At the B3LYP-D4/C-PCM with no outer waters level, [Y(C$_4$H$_4$O$_6$)(H$_2$O)$_5$]⁺(aq) (dodecahedral, singlet, ligand bound by 1 alcohol OH and 2 carboxyl O, protonated at alcohol O and coordinated alcohol O; ligand, in any protonation state: L-tartrate) shows a bond distance from yttrium to the nearest carboxyl oxygen of the ligand of 2.299 Å, an Y–O(ligand carboxyl) bond length (max.) of 2.323 Å, a bond length from Y to the ligand's alcohol OH of 2.444 Å, a minimum Y–O(H2O) bond distance of 2.392 Å and a d$_{max}$(Y–OH2) of 2.441 Å.